According to DFT-LDA, Ca$_{2}$YGa$_{6}$(10-10) (P6/mmm) (12.7 Å film) has a vacuum work function of 4.30 eV.

At the HSE level, neutral interstitial O ($\mathrm{O_{i}}$) in LaBiO$_{3}$ (P2$_{1}$/c) (40-atom cell, from the pure elements) (remark: doubtful: it includes the strain energy of another functional's geometry) shows a defect formation enthalpy ΔH$_{f}$ of 0.51 eV.